Calculated properties

[r2SCAN+rVV10 on r2SCAN geometries] Cl-terminated Si0.5Ge0.5(100)-(2×1) (one Cl per dimer atom), one impact of a neutral 25 eV Kr atom, straight down the normal, aimed 0.53 Å off the Cl atom sitting 2.0 Å above the top and 1.22 Å off the Ge atom at the top, slab at 0 K (remark: not checked against measurements; one trajectory, not a mean): net energy change of the relaxed slab plus any departed species at rest, relative to the pristine slab and the free projectile = 5.41 eV
[r2SCAN meta-GGA] α-quartz SiO2(0001) with 9.7 geminal silanols per nm² after 6.3 OH per nm² were exchanged for Cl, one impact of a neutral 50 eV Ar atom, 0° incidence, line of flight 1.52 Å from Cl located 0.7 Å above the top and 1.33 Å from O located 2.2 Å under the top, surface temperature 0 K (remark: not checked against measurements; one trajectory, not a mean): lasting ΔE: relaxed slab with Ar and whatever it lost, at rest, minus pristine slab and free Ar = 3.70 eV
[RPBE on r2SCAN geometries] bare TiN(100), one impact of a neutral 50 eV Ar atom, incident along the normal, on a line that passes 1.08 Å from N at the top and 1.12 Å from Ti 0.2 Å below the top, slab at 0 K (remark: not checked against measurements; one trajectory, not a mean): net energy change of the relaxed slab plus any departed species at rest, relative to the pristine slab and the free projectile = 4.36 eV
[r2SCAN meta-GGA] initially clean buckled-dimer Si(100)-p(2×2) with 13.5 F atoms added per nm², one impact of a neutral 50 eV Ar atom, incident at 30° from the normal, on a line that passes 1.53 Å from F 1.0 Å above the top and 1.74 Å from F 0.9 Å above the top, slab at 0 K (remark: not checked against measurements; a longer run might end differently; one trajectory, not a mean): net energy change of the relaxed slab plus any departed species at rest, relative to the pristine slab and the free projectile = 5.63 eV
[RPBE on r2SCAN geometries] β-Si3N4 (0001) with 6.0 NH2 and 6.0 NH per square nanometre, in which 6.0 NH2 per square nanometre have been exchanged for Cl, one impact of a neutral 50 eV Ar atom, polar angle 0°, aim 0.1 Å from highest Si, trajectory clearing Cl at 1.7 Å above the top by 1.00 Å and Si at 0.1 Å below the top by 0.10 Å, T_slab = 0 K (remark: not checked against measurements; an atom too slow to escape was removed all the same; one trajectory, not a mean): net energy change of the relaxed slab plus any departed species at rest, relative to the pristine slab and the free projectile = 8.59 eV
[r2SCAN+rVV10 on r2SCAN geometries] rearranged form of amorphous Al2O3 with F, one impact of a neutral 35 eV Ar atom, incident along the normal, aimed at a point 0.1 Å from the highest atom, which is F, on a line that passes 0.07 Å from F 1.3 Å above the top and 0.98 Å from Al at the top, slab at 0 K (remark: not checked against measurements; one trajectory, not a mean; a learned potential made the glass): net energy change of the relaxed slab plus any departed species at rest, relative to the pristine slab and the free projectile = 1.58 eV
[PBEsol on r2SCAN geometries] hydroxylated monoclinic HfO2(001), with 7.6 bridging OH per nm², after adding 7.6 HF per nm², one impact of a neutral 50 eV Ar atom, incident along the normal, aimed at a point 0.1 Å from the highest Hf atom, on a line that passes 0.70 Å from F at the top and 1.99 Å from H at the top, slab at 0 K (remark: not checked against measurements; a longer run might end differently; an atom too slow to escape was removed all the same; one trajectory, not a mean): net energy change of the relaxed slab plus any departed species at rest, relative to the pristine slab and the free projectile = 4.41 eV
[PBEsol on r2SCAN geometries] two-dimensional MoS2 monolayer, one impact of a neutral 75 eV Ar atom, normal incidence (polar angle 0°), impact parameter 0.1 Å to the highest atom (S), 0.10 Å to top S and 1.73 Å to Mo 1.6 Å below the top, slab temperature 0 K (remark: not checked against measurements; a longer run might end differently; one trajectory, not a mean): net energy change of the relaxed slab plus any departed species at rest, relative to the pristine slab and the free projectile = 6.39 eV